Relaxed structures from a DFT study of these cases:
- a Ge vacancy with added 4 H near the interface of pseudomorphic Si0.5Ge0.5 on Si(001)
- a Ge vacancy near the interface of pseudomorphic Si0.5Ge0.5 on Si(001)

They can include metastable forms and reference structures, such as a clean host or a free molecule. Learned potentials proposed many of the starting structures, and made any amorphous part.

A periodic cell (Ge59H4Si180), relaxed in r2SCAN:
243
Lattice="12.174 0 0 0 12.174 0 0 0 33.1968" pbc="T T T"
Ge 7.908 0.596 0.696
Si 11.588 1.819 0.682
Si 3.043 3.025 0.735
Si 6.673 4.264 0.676
Ge 10.344 5.472 0.675
Ge 1.832 6.672 0.723
Si 5.463 7.964 0.694
Ge 9.114 9.162 0.709
Ge 0.624 10.313 0.705
Si 4.266 11.575 0.728
Ge 0.025 0.023 2.114
Si 3.654 1.211 2.112
Ge 7.252 2.453 2.11
Ge 10.995 3.629 2.105
Si 2.414 4.818 2.116
Ge 6.074 6.107 2.054
Ge 9.784 7.318 2.134
Si 1.225 8.5 2.125
Si 4.893 9.767 2.095
Si 8.479 10.963 2.129
Si 1.864 0.621 3.511
Si 5.447 1.791 3.515
Ge 9.126 3.043 3.522
Si 0.626 4.261 3.521
Ge 4.231 5.476 3.5
Ge 7.896 6.728 3.524
Si 11.634 7.883 3.519
Ge 3.056 9.16 3.5
Si 6.68 10.365 3.51
Ge 10.318 11.558 3.506
Si 6.08 0.001 4.9
Ge 1.224 2.431 4.94
Ge 4.869 3.618 4.938
Si 0.022 6.068 4.887
Si 3.65 7.318 4.882
Si 7.284 8.563 4.888
Ge 10.992 9.705 4.903
Si 2.47 11.014 4.898
Ge 9.724 1.211 4.987
Ge 8.496 4.874 4.961
Si 7.852 0.614 6.322
Ge 10.392 5.478 6.343
Ge 1.85 6.682 6.289
Ge 5.467 7.915 6.276
Ge 9.118 9.087 6.309
Ge 0.649 10.431 6.319
Si 4.266 11.602 6.279
Si 11.575 1.818 6.367
Si 3.041 3.058 6.354
Si 6.688 4.218 6.351
Ge 3.656 1.224 7.747
Si 7.275 2.412 7.712
Si 10.983 3.623 7.717
Si 2.489 4.877 7.709
Ge 6.077 6.063 7.727
Si 9.721 7.283 7.745
Ge 1.213 8.542 7.715
Ge 4.854 9.782 7.699
Ge 8.546 10.98 7.71
Si 12.166 0.036 7.775
Si 5.496 1.862 9.14
Ge 9.137 2.997 9.089
Ge 0.644 4.291 9.093
Si 4.256 5.453 9.14
Si 7.907 6.704 9.094
Ge 11.539 7.926 9.147
Ge 6.703 10.367 9.146
Si 10.371 11.53 9.128
Si 1.808 0.596 9.155
Ge 3.035 9.158 9.172
Ge 9.768 1.151 10.546
Si 1.429 2.507 10.453
Si 4.881 3.654 10.521
Ge 8.51 4.887 10.469
Si 0.062 6.114 10.517
Si 10.914 9.745 10.549
Si 2.397 10.989 10.548
Ge 6.1 0.056 10.572
Ge 3.669 7.269 10.574
Ge 7.32 8.495 10.559
H 0.27 2.568 11.516
Ge 10.369 5.55 11.837
Ge 6.703 4.231 11.949
Ge 0.577 10.355 11.937
Si 7.936 0.602 11.99
Si 3.123 3.064 11.965
Si 1.833 6.638 11.957
Si 5.5 7.884 11.962
Si 9.13 9.162 11.964
Ge 4.214 11.596 11.952
Ge 11.142 1.932 12.395
H 10.745 4.242 12.534
Ge 1.224 8.478 13.333
Ge 4.887 9.72 13.339
Si 3.636 1.245 13.357
Si 7.322 2.409 13.364
Si 2.482 4.863 13.356
Ge 6.081 6.082 13.406
Ge 9.709 7.31 13.367
Si 8.556 10.968 13.354
Si 12.126 12.143 13.363
H 11.824 3.817 13.965
H 10.124 3.578 14.146
Ge 1.797 0.611 14.726
Ge 5.471 1.825 14.77
Si 0.755 4.285 14.822
Si 4.245 5.461 14.793
Si 7.916 6.654 14.797
Ge 11.553 7.937 14.799
Ge 3.063 9.072 14.789
Ge 6.731 10.374 14.768
Si 10.352 11.532 14.764
Si 8.97 3.055 14.894
Si 6.081 0 16.193
Ge 9.718 1.195 16.173
Ge 1.241 2.444 16.217
Si 4.859 3.666 16.18
Si 8.45 4.88 16.239
Ge 0.009 6.066 16.2
Si 3.653 7.248 16.197
Ge 7.314 8.49 16.189
Si 10.936 9.766 16.194
Ge 2.436 10.951 16.186
Si 7.883 0.588 17.576
Si 11.55 1.829 17.576
Si 3.087 3.04 17.589
Si 6.644 4.276 17.588
Si 10.313 5.448 17.565
Si 1.842 6.694 17.589
Si 5.452 7.889 17.569
Si 9.147 9.129 17.577
Si 0.58 10.349 17.565
Si 4.281 11.566 17.57
Si 12.164 0.001 18.927
Si 3.67 1.209 18.939
Si 7.288 2.432 18.922
Si 10.938 3.643 18.937
Si 2.44 4.862 18.941
Si 9.742 7.291 18.924
Si 1.211 8.526 18.926
Si 4.863 9.729 18.921
Si 8.509 10.945 18.935
Si 6.059 6.089 18.955
Si 1.824 0.607 20.282
Si 5.482 1.821 20.303
Si 9.112 3.036 20.291
Si 0.601 4.255 20.285
Si 4.246 5.478 20.316
Si 7.909 6.692 20.286
Si 11.564 7.902 20.287
Si 3.035 9.135 20.287
Si 6.687 10.331 20.291
Si 10.338 11.564 20.288
Si 1.211 2.43 21.645
Si 8.514 4.866 21.648
Si 12.172 6.08 21.649
Si 10.95 9.733 21.642
Si 2.429 10.958 21.648
Si 9.728 1.212 21.65
Si 4.866 3.647 21.661
Si 3.639 7.311 21.657
Si 7.3 8.512 21.653
Si 6.086 12.162 21.652
Si 7.909 0.599 23.013
Si 11.558 1.823 23.005
Si 3.035 3.039 23.009
Si 6.692 4.258 23.014
Si 10.343 5.473 23.006
Si 1.817 6.695 23.014
Si 5.472 7.909 23.011
Si 9.127 9.125 23.008
Si 0.601 10.346 23.004
Si 4.256 11.563 23.008
Si 3.647 1.215 24.367
Si 7.302 2.429 24.369
Si 10.953 3.649 24.367
Si 2.43 4.867 24.368
Si 6.082 6.084 24.372
Si 9.736 7.299 24.367
Si 1.207 8.522 24.369
Si 4.865 9.736 24.367
Si 8.519 10.949 24.371
Si 12.167 12.171 24.366
Si 1.82 0.608 25.724
Si 5.474 1.823 25.725
Si 9.128 3.038 25.728
Si 0.603 4.261 25.727
Si 4.256 5.473 25.728
Si 7.91 6.691 25.728
Si 11.558 7.912 25.73
Si 3.038 9.128 25.723
Si 6.691 10.342 25.727
Si 10.343 11.562 25.729
Si 9.737 1.214 27.09
Si 1.215 2.436 27.084
Si 4.868 3.647 27.086
Si 8.519 4.863 27.088
Si 12.169 6.087 27.089
Si 3.645 7.301 27.082
Si 7.3 8.517 27.086
Si 10.951 9.738 27.091
Si 2.431 10.956 27.08
Si 6.082 12.17 27.083
Si 7.906 0.606 28.444
Si 11.567 1.825 28.446
Si 3.042 3.043 28.444
Si 6.694 4.253 28.448
Si 10.344 5.475 28.448
Si 1.823 6.698 28.447
Si 5.471 7.904 28.439
Si 9.122 9.13 28.449
Si 0.609 10.35 28.442
Si 4.256 11.563 28.44
Si 0.01 0.002 29.805
Si 3.648 1.216 29.801
Si 7.298 2.427 29.81
Si 10.959 3.649 29.807
Si 2.438 4.872 29.804
Si 6.079 6.08 29.802
Si 9.729 7.301 29.805
Si 1.216 8.529 29.803
Si 4.866 9.732 29.791
Si 8.516 10.959 29.808
Si 1.835 0.605 31.174
Si 5.464 1.826 31.169
Si 9.13 3.035 31.162
Si 0.619 4.254 31.162
Si 4.259 5.479 31.174
Si 7.897 6.694 31.163
Si 11.559 7.917 31.152
Si 3.047 9.132 31.162
Si 6.682 10.347 31.156
Si 10.353 11.572 31.153
Si 9.767 1.22 32.523
Si 1.236 2.434 32.536
Si 4.846 3.646 32.54
Si 8.486 4.854 32.509
Si 0.006 6.09 32.493
Si 3.667 7.317 32.526
Si 7.278 8.522 32.517
Si 10.953 9.746 32.502
Si 2.471 10.957 32.532
Si 6.056 12.165 32.516

A periodic cell (Ge59H4Si180), relaxed in r2SCAN:
243
Lattice="12.174 0 0 0 12.174 0 0 0 33.1968" pbc="T T T"
Ge 7.911 0.592 0.695
Si 11.59 1.816 0.682
Si 3.045 3.021 0.735
Si 6.674 4.261 0.675
Ge 10.345 5.468 0.674
Ge 1.834 6.668 0.72
Si 5.466 7.961 0.691
Ge 9.119 9.157 0.704
Ge 0.628 10.309 0.705
Si 4.268 11.57 0.728
Ge 0.027 0.018 2.114
Si 3.655 1.206 2.11
Ge 7.254 2.449 2.108
Ge 10.997 3.625 2.104
Si 2.414 4.815 2.114
Ge 6.074 6.104 2.051
Ge 9.785 7.312 2.131
Si 1.228 8.494 2.124
Si 4.893 9.759 2.094
Si 8.485 10.956 2.123
Si 1.867 0.61 3.511
Si 5.449 1.785 3.511
Ge 9.128 3.036 3.522
Si 0.628 4.253 3.521
Ge 4.231 5.473 3.496
Ge 7.898 6.717 3.521
Si 11.637 7.873 3.515
Ge 3.059 9.145 3.503
Si 6.687 10.352 3.5
Ge 10.32 11.549 3.504
Ge 1.228 2.421 4.937
Ge 4.868 3.614 4.93
Si 0.025 6.06 4.886
Si 3.648 7.303 4.894
Si 7.282 8.549 4.883
Ge 10.995 9.694 4.898
Si 2.471 10.999 4.896
Si 6.089 12.16 4.883
Ge 9.727 1.203 4.984
Ge 8.498 4.866 4.962
Si 7.851 0.603 6.313
Si 3.048 3.046 6.348
Si 6.685 4.214 6.345
Ge 10.397 5.468 6.342
Ge 1.848 6.657 6.303
Ge 5.474 7.895 6.283
Ge 9.119 9.069 6.298
Ge 0.65 10.41 6.319
Si 4.282 11.582 6.258
Si 11.579 1.804 6.362
Ge 3.684 1.201 7.713
Si 7.262 2.402 7.698
Si 10.996 3.612 7.713
Si 2.478 4.843 7.725
Ge 6.083 6.046 7.746
Si 9.723 7.273 7.745
Ge 1.207 8.52 7.726
Ge 4.854 9.769 7.694
Ge 8.543 10.96 7.691
Si 0.012 0.025 7.768
Si 1.854 0.596 9.112
Si 5.49 1.861 9.136
Ge 9.123 3.005 9.053
Ge 0.648 4.228 9.123
Si 4.247 5.44 9.143
Si 7.928 6.677 9.107
Ge 6.704 10.361 9.139
Si 10.371 11.51 9.098
Ge 11.536 7.884 9.164
Ge 3.035 9.144 9.171
Ge 9.725 1.138 10.488
Si 1.313 2.388 10.502
Si 4.846 3.643 10.529
Ge 8.56 4.874 10.502
Si 0.012 6.049 10.536
Ge 7.304 8.478 10.546
Si 10.933 9.739 10.534
Si 2.407 10.994 10.525
Ge 6.113 0.058 10.566
Ge 3.652 7.258 10.575
Ge 11.649 1.697 11.824
Si 3.055 3.045 11.941
Ge 6.694 4.231 11.931
Ge 10.558 4.944 11.895
Si 1.8 6.627 11.943
Si 9.12 9.192 11.92
Ge 0.585 10.375 11.934
Ge 4.216 11.605 11.941
Si 7.942 0.623 11.995
Si 5.484 7.885 11.961
H 11.18 3.07 12.408
H 10.175 6.051 13.086
Si 3.634 1.258 13.343
Si 2.462 4.86 13.345
Ge 1.219 8.484 13.321
Ge 4.882 9.73 13.332
Si 8.554 10.981 13.346
Si 7.299 2.421 13.364
Ge 6.071 6.082 13.396
Si 12.15 12.166 13.391
Ge 9.632 7.535 13.54
H 10.118 3.467 14.006
H 11.75 3.948 14.003
Ge 1.819 0.633 14.741
Ge 5.457 1.834 14.767
Si 8.982 3.053 14.849
Si 0.738 4.318 14.825
Si 4.231 5.465 14.782
Si 7.851 6.694 14.848
Ge 3.057 9.084 14.784
Ge 6.723 10.392 14.763
Si 10.341 11.579 14.756
Ge 11.585 8.009 14.859
Si 6.077 0.017 16.191
Ge 9.706 1.224 16.179
Ge 1.234 2.471 16.216
Si 4.859 3.68 16.173
Si 8.484 4.888 16.205
Ge 0.015 6.095 16.218
Si 3.65 7.26 16.192
Ge 7.281 8.534 16.227
Si 10.948 9.838 16.219
Ge 2.435 10.962 16.194
Si 7.877 0.603 17.578
Si 11.548 1.848 17.578
Si 3.085 3.062 17.587
Si 6.665 4.286 17.561
Si 10.316 5.471 17.567
Si 1.849 6.72 17.599
Si 5.428 7.911 17.589
Si 9.148 9.16 17.579
Si 0.588 10.387 17.593
Si 4.28 11.581 17.573
Si 12.166 0.035 18.945
Si 3.667 1.229 18.938
Si 7.288 2.451 18.919
Si 10.938 3.663 18.938
Si 2.443 4.881 18.944
Si 6.07 6.097 18.942
Si 9.742 7.315 18.922
Si 1.212 8.548 18.936
Si 4.851 9.75 18.938
Si 8.506 10.966 18.942
Si 1.828 0.632 20.293
Si 5.481 1.839 20.301
Si 9.113 3.052 20.29
Si 0.603 4.272 20.287
Si 4.256 5.49 20.311
Si 7.909 6.71 20.283
Si 11.563 7.918 20.29
Si 3.029 9.156 20.303
Si 6.684 10.347 20.297
Si 10.337 11.583 20.294
Si 8.515 4.883 21.646
Si 10.949 9.749 21.645
Si 6.084 0.006 21.653
Si 9.727 1.23 21.655
Si 1.213 2.451 21.653
Si 4.867 3.662 21.662
Si 12.172 6.095 21.651
Si 3.644 7.322 21.656
Si 7.299 8.526 21.655
Si 2.425 10.979 21.658
Si 7.908 0.613 23.015
Si 11.559 1.837 23.008
Si 3.038 3.055 23.014
Si 6.695 4.272 23.014
Si 10.343 5.486 23.006
Si 1.82 6.707 23.013
Si 5.473 7.921 23.013
Si 9.127 9.137 23.009
Si 0.598 10.36 23.009
Si 4.257 11.578 23.012
Si 12.165 0.011 24.369
Si 3.647 1.228 24.371
Si 7.302 2.442 24.37
Si 10.953 3.662 24.369
Si 2.431 4.881 24.372
Si 6.083 6.095 24.373
Si 9.736 7.311 24.368
Si 1.209 8.533 24.368
Si 4.866 9.749 24.368
Si 8.518 10.961 24.372
Si 1.82 0.618 25.726
Si 5.475 1.833 25.727
Si 9.129 3.047 25.729
Si 0.604 4.271 25.728
Si 4.258 5.483 25.73
Si 7.912 6.7 25.729
Si 11.56 7.921 25.73
Si 3.039 9.138 25.724
Si 6.691 10.352 25.728
Si 10.342 11.572 25.731
Si 6.083 0.005 27.084
Si 9.737 1.223 27.092
Si 1.215 2.445 27.086
Si 4.869 3.656 27.088
Si 8.52 4.872 27.089
Si 12.17 6.096 27.09
Si 3.646 7.31 27.083
Si 7.301 8.525 27.087
Si 10.952 9.746 27.091
Si 2.432 10.964 27.081
Si 7.907 0.611 28.445
Si 11.568 1.831 28.446
Si 3.043 3.049 28.445
Si 6.695 4.259 28.449
Si 10.346 5.48 28.448
Si 1.825 6.703 28.447
Si 5.473 7.91 28.439
Si 9.124 9.135 28.449
Si 0.61 10.355 28.441
Si 4.257 11.569 28.44
Si 0.011 0.006 29.804
Si 3.649 1.219 29.802
Si 7.298 2.43 29.811
Si 10.959 3.653 29.807
Si 2.439 4.876 29.804
Si 6.079 6.084 29.802
Si 9.73 7.305 29.805
Si 1.218 8.533 29.802
Si 4.867 9.737 29.791
Si 8.518 10.963 29.807
Si 1.836 0.606 31.174
Si 5.465 1.827 31.17
Si 9.132 3.036 31.162
Si 0.62 4.255 31.161
Si 4.26 5.479 31.173
Si 7.899 6.695 31.162
Si 11.562 7.918 31.15
Si 3.049 9.133 31.161
Si 6.684 10.348 31.155
Si 10.356 11.573 31.153
Si 9.768 1.22 32.522
Si 1.236 2.434 32.536
Si 4.847 3.646 32.539
Si 8.487 4.854 32.508
Si 0.006 6.09 32.491
Si 3.668 7.317 32.524
Si 7.279 8.522 32.514
Si 10.957 9.745 32.5
Si 2.472 10.957 32.531
Si 6.058 12.164 32.517

A periodic cell (Ge59H4Si180), relaxed in r2SCAN:
243
Lattice="12.174 0 0 0 12.174 0 0 0 33.1968" pbc="T T T"
Ge 7.908 0.594 0.698
Si 11.588 1.817 0.684
Si 3.043 3.022 0.736
Si 6.673 4.263 0.678
Ge 10.344 5.469 0.675
Ge 1.832 6.669 0.722
Si 5.464 7.963 0.694
Ge 9.117 9.159 0.707
Ge 0.625 10.311 0.706
Si 4.266 11.571 0.731
Ge 0.024 0.02 2.116
Si 3.653 1.208 2.114
Ge 7.251 2.451 2.113
Ge 10.995 3.627 2.106
Si 2.413 4.816 2.116
Ge 6.073 6.106 2.055
Ge 9.784 7.315 2.134
Si 1.225 8.496 2.125
Si 4.892 9.761 2.099
Si 8.482 10.96 2.127
Si 1.864 0.616 3.513
Si 5.445 1.79 3.517
Ge 9.126 3.04 3.524
Si 0.625 4.257 3.523
Ge 4.229 5.475 3.5
Ge 7.896 6.724 3.525
Si 11.634 7.878 3.518
Ge 3.053 9.149 3.505
Si 6.684 10.359 3.506
Ge 10.317 11.556 3.508
Ge 1.224 2.427 4.941
Ge 4.862 3.619 4.939
Si 0.022 6.065 4.888
Si 3.641 7.307 4.894
Si 7.282 8.557 4.889
Ge 10.991 9.7 4.902
Si 2.469 11.006 4.898
Si 6.086 12.169 4.892
Ge 9.725 1.21 4.989
Ge 8.495 4.871 4.963
Si 7.85 0.615 6.322
Si 6.683 4.219 6.349
Ge 10.391 5.478 6.343
Ge 1.843 6.661 6.307
Ge 5.464 7.908 6.278
Ge 9.117 9.082 6.309
Ge 0.646 10.423 6.32
Si 4.275 11.591 6.265
Si 11.576 1.814 6.369
Si 3.038 3.055 6.358
Ge 3.675 1.21 7.722
Si 7.264 2.414 7.711
Si 10.991 3.626 7.716
Si 2.462 4.85 7.74
Ge 6.067 6.057 7.732
Ge 1.209 8.533 7.72
Ge 4.852 9.777 7.696
Ge 8.543 10.975 7.704
Si 0.009 0.035 7.775
Si 9.718 7.28 7.75
Si 1.845 0.605 9.126
Si 5.487 1.865 9.139
Ge 9.13 3.018 9.069
Ge 0.629 4.235 9.145
Si 4.244 5.442 9.144
Si 7.899 6.704 9.095
Ge 6.699 10.37 9.143
Si 10.371 11.532 9.114
Ge 11.536 7.917 9.156
Ge 3.035 9.149 9.172
Ge 9.723 1.16 10.513
Si 1.3 2.397 10.523
Si 4.836 3.641 10.531
Ge 8.486 4.885 10.477
Si 0.05 6.094 10.528
Si 10.916 9.753 10.546
Si 2.405 10.995 10.529
Ge 6.108 0.063 10.569
Ge 3.663 7.261 10.574
Ge 7.313 8.5 10.557
Ge 10.326 5.612 11.839
Ge 11.649 1.692 11.852
Ge 6.668 4.229 11.949
Ge 0.59 10.354 11.933
Ge 4.215 11.601 11.945
Si 7.934 0.627 12.001
Si 3.054 3.041 11.95
Si 1.825 6.634 11.96
Si 5.492 7.887 11.961
Si 9.119 9.201 11.955
H 11.248 2.914 12.651
H 10.655 4.433 12.726
Si 3.634 1.25 13.349
Ge 1.225 8.478 13.333
Ge 4.886 9.727 13.335
Si 7.299 2.418 13.371
Si 2.468 4.853 13.354
Ge 6.072 6.088 13.405
Ge 9.689 7.369 13.363
Si 8.55 10.993 13.352
Si 12.157 12.137 13.386
H 10.145 3.39 14.075
H 11.764 3.924 14.064
Ge 1.819 0.617 14.742
Ge 5.459 1.824 14.773
Si 4.236 5.459 14.789
Si 7.915 6.667 14.787
Ge 11.55 7.948 14.798
Ge 3.065 9.078 14.789
Ge 6.73 10.38 14.766
Si 10.346 11.561 14.755
Si 8.973 3.021 14.879
Si 0.761 4.313 14.854
Si 6.079 0.002 16.195
Ge 9.708 1.191 16.194
Ge 1.243 2.451 16.224
Si 4.864 3.671 16.178
Si 8.488 4.881 16.2
Ge 0.024 6.095 16.222
Si 3.657 7.252 16.195
Ge 7.316 8.496 16.188
Si 10.943 9.786 16.182
Ge 2.439 10.95 16.197
Si 7.877 0.582 17.587
Si 11.551 1.834 17.58
Si 3.092 3.048 17.593
Si 6.673 4.278 17.561
Si 10.324 5.457 17.564
Si 1.856 6.715 17.602
Si 5.456 7.894 17.567
Si 9.155 9.14 17.569
Si 0.579 10.356 17.569
Si 4.284 11.568 17.576
Si 12.167 0.008 18.932
Si 3.673 1.215 18.942
Si 7.294 2.44 18.917
Si 10.942 3.651 18.938
Si 2.446 4.87 18.942
Si 6.075 6.087 18.94
Si 9.746 7.301 18.918
Si 1.216 8.539 18.936
Si 4.867 9.73 18.925
Si 8.51 10.943 18.941
Si 1.828 0.613 20.285
Si 5.487 1.828 20.302
Si 9.117 3.04 20.29
Si 0.606 4.261 20.286
Si 4.26 5.48 20.308
Si 7.915 6.698 20.282
Si 11.567 7.906 20.288
Si 3.041 9.144 20.294
Si 6.689 10.331 20.296
Si 10.34 11.567 20.29
Si 1.215 2.435 21.646
Si 8.518 4.871 21.646
Si 10.953 9.736 21.644
Si 9.731 1.216 21.651
Si 4.871 3.652 21.661
Si 0.001 6.084 21.65
Si 3.647 7.312 21.654
Si 7.303 8.512 21.656
Si 2.434 10.966 21.653
Si 6.09 12.168 21.651
Si 7.912 0.603 23.014
Si 11.562 1.826 23.005
Si 3.039 3.044 23.01
Si 6.697 4.263 23.014
Si 10.346 5.476 23.006
Si 1.823 6.697 23.011
Si 5.475 7.911 23.013
Si 9.13 9.127 23.01
Si 0.604 10.349 23.006
Si 4.261 11.569 23.01
Si 12.169 0 24.367
Si 3.65 1.22 24.369
Si 7.305 2.433 24.369
Si 10.955 3.652 24.367
Si 2.433 4.87 24.369
Si 6.085 6.086 24.374
Si 9.739 7.301 24.369
Si 1.212 8.524 24.368
Si 4.869 9.74 24.367
Si 8.522 10.952 24.372
Si 1.823 0.611 25.724
Si 5.478 1.826 25.726
Si 9.131 3.04 25.729
Si 0.606 4.263 25.727
Si 4.259 5.474 25.729
Si 7.914 6.693 25.73
Si 11.563 7.914 25.73
Si 3.041 9.131 25.723
Si 6.694 10.345 25.728
Si 10.346 11.564 25.73
Si 9.739 1.216 27.091
Si 1.217 2.438 27.085
Si 4.87 3.649 27.088
Si 8.521 4.864 27.089
Si 12.172 6.088 27.09
Si 3.648 7.303 27.082
Si 7.303 8.518 27.087
Si 10.954 9.739 27.091
Si 2.433 10.958 27.081
Si 6.085 12.172 27.084
Si 7.908 0.607 28.445
Si 11.569 1.826 28.447
Si 3.044 3.044 28.445
Si 6.696 4.254 28.449
Si 10.347 5.475 28.448
Si 1.826 6.698 28.448
Si 5.474 7.905 28.44
Si 9.125 9.131 28.449
Si 0.611 10.351 28.442
Si 4.258 11.564 28.441
Si 0.011 0.002 29.805
Si 3.65 1.216 29.803
Si 7.299 2.426 29.812
Si 10.96 3.649 29.808
Si 2.439 4.872 29.805
Si 6.08 6.08 29.803
Si 9.73 7.301 29.806
Si 1.218 8.529 29.803
Si 4.867 9.733 29.792
Si 8.518 10.96 29.808
Si 1.836 0.604 31.176
Si 5.465 1.825 31.171
Si 9.131 3.035 31.163
Si 0.62 4.253 31.163
Si 4.26 5.477 31.175
Si 7.899 6.693 31.164
Si 11.561 7.916 31.152
Si 3.049 9.131 31.162
Si 6.684 10.346 31.157
Si 10.355 11.571 31.154
Si 9.767 1.219 32.524
Si 1.236 2.433 32.537
Si 4.846 3.645 32.542
Si 8.487 4.852 32.51
Si 0.006 6.089 32.492
Si 3.668 7.316 32.526
Si 7.279 8.521 32.517
Si 10.955 9.744 32.502
Si 2.472 10.956 32.533
Si 6.056 12.162 32.519
